DFT results

β-Ga2O3(010) fluorinated with 2.9 terminal F and 8.7 bridging F per nm², surface Ga atom (bonded to 5 O and F; 2.9 Å below the adsorbate-free surface's top heavy atom) beside reacted SiMe3Cl (split into C3H9Si (on F) and Cl (on Ga)), surface coverage 0.73 nm⁻² by r2SCAN+rVV10 (remark: the surface is metastable, as it has a lower form; other products may be lower) -> smallest bond length d(Ga–O) 1.91 Å, length of the longest gallium–oxygen bond 2.08 Å, Ga–F bond length 2.01 Å
amorphous InGaZnO4 surface with OH at an areal density of 6.9 nm⁻², surface Ga atom (bonded to 3 O, and to N of the adsorbate; 1.3 Å below the adsorbate-free surface's top heavy atom) beside the adsorbed product of the step O-Sn(iPr)(NMe2)2* + H2O → O-Sn(iPr)(NMe2)(OH)* + HNMe2 (earlier: Sn(iPr)(NMe2)3 binds at O-H and loses NMe2 as HNMe2), surface coverage 0.86 nm⁻² by r2SCAN+rVV10 (remark: one small patch, and a learned potential made the glass; the surface is metastable, as it has a lower form; the product may have lower forms) -> smallest bond length d(Ga–O) 1.82 Å, length of the longest gallium–oxygen bond 1.89 Å, Ga(surface)-N(adsorbate) bond distance 1.98 Å